Computed values

formula	system	method	remark	bond dissociation energy at 0 K [eV]
vapor-phase elimination of atomic O from HfO₂ to give HfO	-	CCSD(T)//ωB97X-D3(BJ)	not checked against measurements	5.31
gas-phase dissociation Te(SMe)2 → Te(SMe) + SMe	-	r2SCAN-D4//ωB97X-D3(BJ)	not checked against measurements	2.03
the gas-phase dissociation In(EtCp)Me2 → InMe2 + EtCp	-	PBE0-D3(BJ)//ωB97X-D3(BJ)	not checked against measurements	2.47
gas-phase dissociation HiPr-fmd → iPr-fmd + H	parent molecule: N,N'-diisopropylformamidine	ωB97M-V//ωB97X-D3(BJ)	not checked against measurements	4.08
gas-phase dissociation SnMe → Sn + CH3	-	r2SCAN-D4//ωB97X-D3(BJ)	not checked against measurements; an atom's spin-orbit lowering may be too small	2.11
the gas-phase dissociation Ir(EtCp)(CO) → Ir(EtCp) + CO	-	B2GP-PLYP-D3(BJ)//ωB97X-D3(BJ)	not checked against measurements; a ground state's spin is unsure	3.10
vapor-phase elimination of atomic Cl from RuOCl₃ to give RuOCl₂	-	ωB97M-V//ωB97X-D3(BJ)	not checked against measurements; a ground state's spin is unsure	2.15
cleavage of the CF₃CO₂–CF₃CO bond in gas-phase (CF₃CO)₂O	parent molecule: trifluoroacetic anhydride	B2GP-PLYP-D3(BJ)//ωB97X-D3(BJ)	not checked against measurements	3.76
gas-phase dissociation SiF3(NEt2) → SiF3 + NEt2	-	PBE0-D3(BJ)//ωB97X-D3(BJ)	not checked against measurements	4.29
gas-phase dissociation InMe(OSiH3) → In(OSiH3) + CH3	-	ωB97M-V//ωB97X-D3(BJ)	not checked against measurements	0.55
the gas-phase dissociation IrMeF2 → IrF2 + CH3	-	CCSD(T)//ωB97X-D3(BJ)	not checked against measurements	2.54
gas-phase dissociation InMe2(O2CH) → InMe2 + O2CH	-	r2SCAN-D4//ωB97X-D3(BJ)	not checked against measurements	4.37
cleavage of the Ni(CO)₃–N₂ bond in gas-phase Ni(CO)₃(N₂)	-	ωB97M-V//ωB97X-D3(BJ)	not checked against measurements	0.18
cleavage of the SiCl₃–SiH₃ bond in gas-phase Si(SiH₃)Cl₃	-	r2SCAN-D4//ωB97X-D3(BJ)	not checked against measurements	3.03
gas-phase dissociation GeMe3(NEtMe) → GeMe2(NEtMe) + CH3	-	r2SCAN-D4//ωB97X-D3(BJ)	not checked against measurements	2.95
gas-phase dissociation Ta(iPr)F4 → TaF4 + iPr	-	ωB97M-V//ωB97X-D3(BJ)	not checked against measurements	2.70
vapor-phase elimination of atomic F from SbOF to give SbO	-	CCSD(T)//ωB97X-D3(BJ)	not checked against measurements	4.71
vapor-phase elimination of atomic F from ScF₃ to give ScF₂	-	CCSD(T)//ωB97X-D3(BJ)	not checked against measurements	6.92
the gas-phase dissociation SiMe2(OSiMe3)2 → SiMe2(OSiMe3) + OSiMe3	parent molecule: octamethyltrisiloxane	ωB97M-V//ωB97X-D3(BJ)	not checked against measurements	6.13
gas-phase dissociation InMe2(PH3) → InMe2 + PH3	-	CCSD(T)//ωB97X-D3(BJ)	not checked against measurements	0.23
cleavage of the SiCl(OH)–OH bond in gas-phase SiCl(OH)₂	-	r2SCAN-D4//ωB97X-D3(BJ)	not checked against measurements	3.64
gas-phase dissociation Ga(OiPr)2 → Ga(OiPr) + OiPr	-	r2SCAN-D4//ωB97X-D3(BJ)	not checked against measurements	1.68
cleavage of the BH–NH₂ bond in gas-phase BH(NH₂)	-	ωB97M-V//ωB97X-D3(BJ)	not checked against measurements	5.01
the gas-phase dissociation ZnHI → ZnI + H	-	B2GP-PLYP-D3(BJ)//ωB97X-D3(BJ)	not checked against measurements	3.13